Simulation summary

Task: estimate the r²SCAN+rVV10 result for lithium and boron co-doped ZnO, hexagonal BN-like polymorph with planarity enforced, 4.17% and 4.17% of cation sites respectively (zero pressure, one Zn₄₄Li₂B₂O₄₈ SQS).
Answer: ECN of O 3.7 and average bond length of O 1.918 Å

Task: estimate the optB86b-vdW on r²SCAN geometries result for Zr diffusion by exchange with a vacancy in niobium trialuminide [I4/mmm] (substitutional on the Al site, paired with V_Al) (remark: not checked against measurements).
Answer: impurity–vacancy binding energy (positive if attractive) 0.16 eV

Q: What does ωB97M-V//r²SCAN+rVV10 give for the reaction N-H* + HfI4 → N-HfI3* + HI (first ligand exchange) on β-Si3N4(0001) with 6.0 NH2 and 6.0 NH per nm² (1.50 nm² cell) (remark: r2SCAN+rVV10 missed its lab check on barriers; a lower path may exist)?
A: The forward reaction barrier from the adsorbed state is 0.57 eV.

Task: estimate the r²SCAN on r²SCAN+rVV10 geometries result for a Ru atom (in a molecule with no bond to the surface; bonded to 10 C) of intact adsorbed (2,4-dimethylpentadienyl)(ethylcyclopentadienyl)ruthenium on hydroxylated α-Al₂O₃(0001) surface with 15.3 bridging OH groups per nm² (adsorption density 0.73 nm⁻²).
Answer: Bader atomic charge q(Ru) in the electronic ground state 0.63 e, q_Bader(Ru) with the core hole (hole charge included) 0.37 e and increase in the adsorbate's Bader electron population with the core hole (an overestimate of the charge transfer) 0.06

Q: What does r²SCAN on r²SCAN+rVV10 geometries give for a C atom (in C6H18SbSi2Sn; bonded to 3 H and Si; one of 6 alike) of the adsorbed product of the step O-SnCl* + Sb(SiMe3)3 → O-Sn(Sb(SiMe3)2)* + SiMe3Cl (earlier: SnCl2 binds at O-H and loses Cl as HCl) on hydroxylated α-cristobalite SiO₂(101) (single silanols, 4.9 OH/nm²) (adsorption density 0.61 nm⁻²) (remark: the product may have lower forms)?
A: The Bader atomic charge q(C) in the electronic ground state is -0.71 e and the initial-state ΔBE(C 1s) range across like atoms (max − min) is 0.31 eV.

Q: What does HSE06 on r²SCAN+rVV10 geometries give for an isolated slab with 6 metal-atom layers built from bulk ferroelectric Pca21 ZrO₂ in the (010) orientation (bulk P along [001], NH₃ surface density of 1 per 27 Å² on each of the two faces) (remark: not checked against measurements; the bare film is only metastable)?
A: The E_ads per NH₃ on the clean slab (negative if exothermic) is -1.287 eV.

Q: What does rev-vdW-DF2//r²SCAN+rVV10 give for the reaction Al* + F* + Htfac(g) → Al(tfac)* + HF(g) (tfac = trifluoroacetylacetonate) at a top Al atom (originally bonded to 5 F) on α-AlF₃(011̄2) at its fivefold-coordinated site (1.92 nm² surface cell) (remark: not checked against measurements)?
A: The ligand uptake energy (negative = exothermic) is -1.11 eV.

Task: estimate the LAK on r²SCAN geometries result for the O atom (of those within 4 Å) whose 1s level changes most at an O vacancy holding one H (charge +1) in a-InGaO (In:Ga = 1:5) (remark: such values missed their lab check; a learned potential made the glass; some sites aren't minima in HSE06; some sites include a lasting rearrangement of the glass).
Answer: ¹⁷O NMR quadrupolar coupling magnitude abs(C_Q), averaged over 24 sites 4.96 MHz, minimum magnitude of the ¹⁷O quadrupolar coupling constant C_Q over 24 sites 1.72 MHz, unsigned ¹⁷O QCC (C_Q), max. over 24 sites 6.46 MHz, ¹⁷O C_Q magnitude std. dev. (1σ, 24 sites) 1.19 MHz, ¹⁷O quadrupole coupling constant magnitude C_Q averaged over the 11 sites where the ¹⁷O bonds to 3 Ga 5.14 MHz and mean absolute nuclear quadrupole coupling constant C_Q of oxygen-17 across the 10 sites bonded to 1 indium and 2 gallium neighbours 5.44 MHz